DFT results

interstitial chlorine in amorphous InGaZnO4 quenched at 3 K/ps, charge -1, as a chloride ion, with Cl bonded to Zn at 2.56 Å, In at 2.62 Å, In at 3.00 Å by r2SCAN meta-GGA (remark: a learned potential made the glass) → highest harmonic wavenumber of the defect's atoms, with the host held 244 cm-1, Bader charge of that Cl -0.70 e